First-principles data

[r2SCAN+U] CsFe(SO4)2 in P-3, T/K = 300: frequency at 50% cumulative lattice thermal conductivity = 56 1/cm
[r2SCAN] SrAg3Au in Cmcm: EFG V_zz (Au) = -26.6 ×10²¹ V/m², quadrupole asymmetry parameter for gold = 0.00
[r2SCAN with spin–orbit coupling] Ca3Mg2Ni13 in R-3m: magneto-crystalline anisotropy energy density K_MCA = 0.32 MJ/m³, magnetic anisotropy ΔE = 0.038 meV per magnetic atom, μ₀H_a = 3.6 T, magnetic hardness parameter = 2.84, BH_max limit = 10 kJ/m³
[r2SCAN] BaPtCuAl5 in Imm2: EFG V_zz (Pt) = -3.34 ×10²¹ V/m², quadrupole asymmetry parameter for platinum = 0.57
[r2SCAN with spin–orbit coupling] Ni3VTe2Se2 in Cmm2: magneto-crystalline anisotropy energy density K_MCA = 0.16 MJ/m³, magnetic anisotropy ΔE = 0.042 meV per magnetic atom
[r2SCAN+rVV10] CsYAuTe3 in Cmcm: EFG V_zz (Au) = -9.00 ×10²¹ V/m², quadrupole asymmetry parameter for gold = 0.78, magnitude of the Au quadrupole coupling constant = 119 MHz, highest ν_NQR(Au) = 65.3 MHz
[r2SCAN+rVV10] AgIn2PSe2 in I-4m2: vibrational entropy S_vib at T = 50 K = 49.8 J/(mol K), vibrational entropy S_vib at T = 100 K = 105.6 J/(mol K), vibrational entropy S_vib at T = 200 K = 187.8 J/(mol K), vibrational entropy S_vib at T = 298 K = 242.4 J/(mol K), vibrational entropy S_vib at T = 600 K = 343.8 J/(mol K), vibrational entropy S_vib at T = 1000 K = 419.4 J/(mol K)
[r2SCAN] Na4PbGe2S6 in C2: per-axis rms displacement of Na atoms from equilibrium at 0 K = 0.076 Å, per-axis rms displacement of Pb atoms from equilibrium at 0 K = 0.040 Å, per-axis rms displacement of Ge atoms from equilibrium at 0 K = 0.042 Å, per-axis rms displacement of S atoms from equilibrium at 0 K = 0.058 Å
[HSE06 with spin–orbit coupling] Bi3AsTe6 in R3m, hole carriers: absolute Seebeck coefficient S(T = 600 K) at doping level N = 1e+18 cm⁻³ = 13 μV/K, absolute Seebeck coefficient S(T = 600 K) at doping level N = 1e+19 cm⁻³ = 89 μV/K, absolute Seebeck coefficient S(T = 600 K) at doping level N = 1e+21 cm⁻³ = 56 μV/K
[r2SCAN] SrIr2Al2 in I4/mmm, 193Ir Mössbauer resonance: ΔE_Q(Ir) = -1.18 mm/s, EFG V_zz (Ir) = -7.65 ×10²¹ V/m², quadrupole asymmetry parameter for iridium = 0.00
[r2SCAN] BaSr2Zn2 in C2/m: magnitude of the Sr quadrupole coupling constant = 21.4 MHz, highest ν_NQR(Sr) = 3.30 MHz
[r2SCAN] Rh3IrZn4 in P4/mmm, 193Ir Mössbauer spectrum: ΔE_Q(Ir) = -0.01 mm/s, EFG V_zz (Ir) = -0.093 ×10²¹ V/m², quadrupole asymmetry parameter for iridium = 0.00